{"compound": "Ag2CuAsO4", "space_group": "P1", "system": "n-type carriers", "method": "HSE06 + spin-orbit coupling", "Seebeck coefficient S at T = 900 K and doping concentration 1e+18 cm⁻³ [μV/K]": -555, "Seebeck coefficient S at T = 900 K and doping concentration 1e+19 cm⁻³ [μV/K]": -380, "Seebeck coefficient S at T = 900 K and doping concentration 1e+20 cm⁻³ [μV/K]": -191}